First-principles data

orthorhombic MgCd2Se2S (space group Cmc21) was studied in the study of doping limits (r2SCAN+rVV10, against HSE06's band edges), where its n-type doping limit below the conduction-band bottom equals -0.55 eV and its p-type doping limit above the valence-band top equals 0.00 eV.